Within PBEsol, monoclinic Sn2Si3GeN8 (Pm, no. 6) is found to have a formation energy of -0.43 eV atom⁻¹.
Within vdW-DF-cx, a two-dimensional structure of rhombohedral NbSSe (R3m, no. 160) (thickness of 2 layers) (remark: doubtful) is found to have an E_vac − EF of 5.85 eV.
The (100) surface of Pb3S2Se (C2/m) (19.3 Å film) was studied in PBE, where its theoretical VBM–CBM gap equals 0.48 eV.
A neutral Sr-site vacancy in trigonal Li2Sr2Mg2O5 (P-3m1, no. 164) (supercell size: 33 atoms) was studied in WC, where its total spin moment per cell equals 1.998 Bohr magnetons and its maximum local spin moment equals 0.229 Bohr magnetons.
Within AM05, MoGeSi (I4mm) is found to have a mean density of states in a window of roughly ±0.4 eV centred on EF of 0.175 states/eV per atom.
Within PBEsol, the (1 1 0) face of tetragonal TaTiC2 (P4/mmm, no. 123) (film 4.4 angstroms in thickness) is found to have an E_vac − EF of 3.66 eV.
Within PBE+D3, Bi substituting for Sn (site 2 of 6) in AuCuSn2 (P3m1) (16.7% Bi) (remark: doubtful) is found to have a mean density of states in a window of roughly ±0.4 eV centred on EF of 0.374 states/eV per atom.
Within r2SCAN+rVV10, C replacing N (site 5 of 6) in trigonal InAlN2 (P3m1, no. 156) (with 16.7% carbon) (remark: doubtful) is found to have a total spin moment per cell of 0.235 Bohr magnetons and a maximum local spin moment of 0.120 Bohr magnetons.